First-principles data

Formula & Symmetry & System & Theory & Remark & Result & measured \\
\hline
TaMoS2Se2 & P3m1 & P substituting for S (next to 3 Mo), under -1.5% of biaxial strain in the (0001) plane, 1 in 8 & PBE+D3(BJ) & - & energy of substitution 1.77 eV & - \\
HfTiN$_{2}$Cl$_{2}$ & P2$_{1}$/m & 2D sheet, 2L & PBE+D3(BJ) & - & calculated smallest valence-to-conduction band gap at the same k-point 1.108 eV & - \\
In$_{2}$Ga$_{3}$ScN$_{6}$ & Pm & - & GFN1-xTB (tight binding) & - & atomic volume 13.2 Å³/atom & - \\
MoS$_{2}$ & - & 2D sheet & PET-OMat-S (machine-learned potential) & - & E$_{f}$ -0.90 eV/atom & - \\
CuNi(110) & P4/mmm & 3.5-Å-thick slab & DFT-PBEsol & - & near-Fermi-level density of states (DOS, window half-width ≈ 0.2 eV) 1.264 states/eV per atom; spin polarisation near the Fermi level -72.10 %; max. atomic spin moment m$_{s}$ 0.791 μ_B & - \\
La$_{3}$YO$_{6}$(11-20) & P3m1 & 7.7-Å-thick slab & DFT-PBEsol & - & calculated bandgap 2.88 eV & - \\
vacancy-ordered double perovskite K$_{2}$PtBr$_{6}$ & Fm-3m & point defect $\mathrm{S_{Br}}$, 1 in every 24 substituted & DFT-PBE & doubtful: it includes the strain energy of another functional's geometry & energy of substitution 1.91 eV & - \\
In3As2Sb & P3m1 & neutral As vacancy (site 2 of 4), 36-atom cell, from the pure elements & SevenNet-l3i5+D3(BJ) (machine-learned potential) & - & energy of formation 1.93 eV & - \\
InGa$_{2}$AlO$_{6}$ & R3 & point defect $\mathrm{Pb_{In}}$, 1 in every 4 substituted & DFT-PBEsol & - & energy of substitution 2.64 eV & - \\
ZrTiNi$_{8}$As$_{4}$ & Cmmm & - & PW91 & doubtful: it includes the strain energy of another functional's geometry & enthalpy of mixing ΔH$_{mix}$ from the P42/mnm end members ZrNi$_{4}$As$_{2}$ and TiNi$_{4}$As$_{2}$ -1.606 meV per atom & - \\
LiHS & Pcca & point defect $\mathrm{V_{S}}^{0}$ (site 2 of 2), 48-atom supercell & DFT-PBE & - & average outward breathing displacement of the defect's nearest neighbours -1.518 Å; largest host-atom relaxation distance 1.518 Å & - \\
LaGaSb$_{2}$(110) & C222$_{1}$ & 4.3-Å-thick slab & DFT-PBEsol & - & WF 4.55 eV & - \\
Lu2O3 & P-3m1 & (0001) surface, 16.9 Å film & PBE+D3 & - & calculated smallest valence-to-conduction band gap at the same k-point 3.887 eV & bulk Lu2O3 (cubic, Ia-3): band gap 5.8 eV \\
trigonal Te & P3121 & neutral Te vacancy, 27-atom cell, from the pure elements & PBE+D3(BJ) & doubtful & energy of formation 1.05 eV & Te (P3121): vacancy formation energy 0.8 eV (single crystal, approximate, from quenched-in acceptor concentration attributed to vacancies, quenching) \\
Al5SbP2As2 & P1 & - & DFT-PBEsol & - & ρ 3.384 g/cm^3; average nearest-neighbor distance 2.419 Å; a 6.955 Å; lattice parameter b 6.957 Å; c-axis lattice parameter 10.65 Å; mean nearest-neighbour (NN) distance of phosphorus for a coordination number of 4 2.388 Å & - \\
Fe$_{3}$Co$_{4}$Ni$_{5}$ & Pmmm & point defect $\mathrm{Ga_{Ni}}$ (site 3 of 3), x_Ga = 20% & DFT-PBEsol & - & near-Fermi-level density of states (DOS, window half-width ≈ 0.4 eV) 0.953 states/eV per atom; spin polarisation near the Fermi level -49.59 %; net spin magnetization integrated over the cell 15.86 μ_B; max. atomic spin moment m$_{s}$ 2.684 μ_B & - \\